Calculated properties

La<sub>2</sub>ZnSi (P2<sub>1</sub>/m) was studied in BEEF-vdW, where its density of states within about 0.4 eV of the Fermi level equals 1.018 states/eV per atom.
Within LDA, TaNbMo2Co10Al2 (Imm2) is found to have a density of states within about 0.4 eV of the Fermi level of 0.879 states/eV per atom.
Within r2SCAN, Ti3WGe4Si4 (P2) is found to have a lattice constant a of 6.023 Å, a lattice constant b of 4.837 Å and a lattice constant c of 6.044 Å.
Within PBEsol, BaRhPd<sub>2</sub>Ga<sub>4</sub> (R-3m) is found to have a density of states within about 0.2 eV of the Fermi level of 0.482 states/eV per atom, a shear modulus (Hill average) of 34.13 GPa, a Young's modulus (Hill average) of 90.18 GPa, an elastic constant C11 of 165.3 GPa, an elastic constant C12 of 77.67 GPa and an elastic constant C13 of 48.21 GPa.
Within r2SCAN+rVV10, a neutral K-on-La antisite in KLaTi2O6 (Imm2) (40-atom cell, from the pure elements) is found to have a formation energy of 7.99 eV.
Within r2SCAN+rVV10, platinum incorporated on the rhodium sublattice in BiRhF<sub>6</sub> (R-3) (1/4 substitution) is found to have a substitution energy of 2.28 eV.
Within LDA, Ca<sub>2</sub>LaYGa<sub>4</sub>Si<sub>2</sub>Ge<sub>2</sub> (C2/m) (remark: doubtful: it includes the strain energy of another functional's geometry) is found to have an energy of mixing from Ca2LaYGa4Si4 and Ca2LaYGa4Ge4 in the C2/m structure of 2.362 meV/atom.
Cs<sub>4</sub>ZnCdSb<sub>2</sub>H<sub>2</sub> (Pm) was studied in PET-OMat-S (machine-learned potential), where its bulk modulus equals 12 GPa.
Li substituting for Zn (4-fold site) in Ba2MgZn3Si4 (P-4m2) (1 in 12) was studied in HSE06, where its density of states within about 0.4 eV of the Fermi level equals 0.217 states/eV per atom.
A neutral Ag vacancy (site 3 of 4) in Ag5In2Sn (Pmmm) (32-atom cell, from the pure elements) was studied in LDA (remark: doubtful: it includes the strain energy of another functional's geometry), where its formation energy equals 0.57 eV.
Within PBEsol, scheelite-type USiO<sub>4</sub> is found to have a magnetic moment of 0.33 μB per atom.
Within HSE06, Ir<sub>2</sub>BiAsS<sub>2</sub> (P2<sub>1</sub>) is found to have a volume of 17.8 Å³ per atom.
Within HSE12s, molybdenum incorporated on the ruthenium sublattice in Sc<sub>3</sub>Ru<sub>2</sub>Co (C2/m) (1/8 substitution) is found to have a density of states within about 0.4 eV of the Fermi level of 0.448 states/eV per atom.
A sheet of InGaSe<sub>2</sub> (Imm2) (layer number N = 1) was studied in SevenNet-l3i5+D3(BJ) (machine-learned potential), where its cleavage energy equals 0.29 J/m².
A (100)-oriented surface of Cd<sub>2</sub>STe (Pmn2<sub>1</sub>) (8.7 Å thick film) was studied in HSEsol, where its electron affinity equals 3.85 eV.
A neutral K vacancy (site 2 of 2) in K2CoSnO4 (I-4) (32-atom cell) was studied in PBEsol, where its density of states within about 0.4 eV of the Fermi level equals 0.298 states/eV per atom, its spin polarisation near the Fermi level equals -90.43 %, its net spin moment of the cell equals 13 μB and its largest spin moment on one atom equals 2.569 μB.
Within AM05, Sr<sub>6</sub>AlInO<sub>2</sub> (Fm-3m) is found to have a density of states within about 0.4 eV of the Fermi level of 0.683 states/eV per atom.
Within rev-vdW-DF2, a neutral titanium vacancy defect (site 2 of 6) in Ti<sub>6</sub>PtNiSi<sub>8</sub> (Pm) (periodic cell with 32 atoms) is found to have a density of states within about 0.4 eV of the Fermi level of 0.597 states/eV per atom.
Within HSE06, a (010)-oriented surface of Y<sub>2</sub>PdGa<sub>2</sub> (C2/m) (8.6 Å thick film) (remark: doubtful: it includes the strain energy of another functional's geometry) is found to have a surface energy of 1.41 J/m².
Within HISS, a (010)-oriented surface of Hf<sub>3</sub>Pd<sub>2</sub>NiGaAl<sub>2</sub> (Amm2) (18.2 Å thick film) is found to have a density of states within about 0.2 eV of the Fermi level of 0.328 states/eV per atom.
Within PBEsol, a (11-20)-oriented surface of ZnInAsTe (R3m) (8.6 Å thick film) is found to have an electron affinity of 3.98 eV.
Within PBEsol, a neutral Ni vacancy in Ti2Ni (I4/mcm) (24-atom cell) is found to have a density of states within about 0.4 eV of the Fermi level of 1.531 states/eV per atom.
Within r2SCAN, SrCaCr<sub>2</sub>O<sub>8</sub> (I-4m2) is found to have a volume of 14.6 Å³ per atom.
A (10-10)-oriented surface of LaPdIn (P-62m) (13.1 Å thick film) was studied in r2SCAN, where its mean distance to the nearest neighbour equals 2.906 Å, its distance between the film's outermost nuclei equals 11.73 Å and its shortest distance between two atoms equals 2.801 Å.
A (100)-oriented surface of ZrPt<sub>7</sub>Si<sub>2</sub> (I4/mmm) (6.0 Å thick film) was studied in r2SCAN, where its work function equals 5.06 eV.
InGaAs<sub>2</sub> (Pmc2<sub>1</sub>) was studied in r2SCAN+D3(BJ), where its formation energy equals -0.38 eV per atom.
In<sub>2</sub>Ga<sub>2</sub>SSe<sub>3</sub> (Pm) was studied in PET-MAD-S 1.6+D3(BJ) (machine-learned potential), where its bulk modulus equals 31 GPa.
Bi<sub>2</sub>Sb<sub>2</sub>Te<sub>3</sub> (R-3m) was studied in rev-vdW-DF2, where its calculated gap between filled and empty levels equals 0.000 eV.
Within PBEsol, tellurium incorporated on the arsenic sublattice (site 1 of 5) in Ga<sub>3</sub>Al<sub>4</sub>P<sub>2</sub>As<sub>5</sub> (R3m) (1/15 substitution) is found to have a calculated widest gap near the Fermi level of 1.078 eV and a calculated gap between filled and empty levels of 0.000 eV.
Ga<sub>6</sub>PSb<sub>3</sub>As<sub>2</sub> (C2) was studied in PET-OMat-S (machine-learned potential), where its bulk modulus equals 53 GPa.
Within r2SCAN+rVV10, the (100) surface of NaAg2Cl3 (I4/mmm) (7.8 Å film) is found to have a calculated smallest direct gap of 2.179 eV.
Within AM05, a (11-20)-oriented surface of Sn<sub>3</sub>P<sub>4</sub> (R-3m) (8.2 Å thick film) (remark: doubtful) is found to have a density of states within about 0.2 eV of the Fermi level of 0.233 states/eV per atom.